{"compound": "PtTeSeS3", "space_group": "P-1", "method": "HSE", "remark": "doubtful: it includes the strain energy of another functional's geometry", "ΔE_mix vs. C2/m PtTeSe4 and C2/m PtTeS4 [meV atom⁻¹]": -1.556}